Formula & System & Theory & Remark & Screening function (2 Å apart) & Screening function (2.2 Å apart) & Screening function (2.4 Å apart) & Screening function (2.6 Å apart) \\
\hline
free pair of neutral aluminum and mercury atoms & lowest state found, V(r)/(Z_1Z_2e²/4πε_0r) & scalar-relativistic r2SCAN & not checked against measurements & 0.000203 & 3.94e-05 & -3.78e-05 & -6.78e-05 \\